Calculated properties

When the gas-phase complex formed between WCl5 and Si(NH2)(OSiH3)3 before they react to yield W(NHSi(OSiH3)3)Cl4 and HCl (doublet; second reactant: a molecular model of an amino group on oxide; surface modeled: silicon oxynitride) is calculated with ωB97X-D3(BJ), the W-Cl distance (bond that the reaction breaks) is 2.28 Å, the W-Cl Mayer bond order (bond that the reaction breaks) is 1.14, the H-N distance (bond that the reaction breaks) is 1.02 Å, the H-N Mayer bond order (bond that the reaction breaks) is 0.91, the W-N distance (bond that the reaction forms) is 2.26 Å and the W-N Mayer bond order (bond that the reaction forms) is 0.49. We ran ωB97X-V on the gas-phase WH2Cl3 + AlH3 ligand-exchange product complex before dissociation into WH3Cl2 and AlH2Cl (doublet state) and found that its W-Cl distance (bond that the reaction breaks) is 4.43 Å, its W-Cl Mayer bond order (bond that the reaction breaks) is 0.00, its Al-H distance (bond that the reaction breaks) is 2.60 Å, its Al-H Mayer bond order (bond that the reaction breaks) is 0.03, its W-H distance (bond that the reaction forms) is 1.68 Å and its W-H Mayer bond order (bond that the reaction forms) is 0.93.